Calculated properties

r²SCAN predicts that the (11-20) surface of Ta4Nb3 (space group R-3m) has a surface energy of 2.41 J/m². r2SCAN+U+rVV10 predicts that CuCdF4 (space group I4/mcm) has a maximum local moment m_max of 0.79 Bohr magnetons, a magnetization of 0.00 T and a min(E_non-FM) − E_FM of -1 meV per magnetic atom.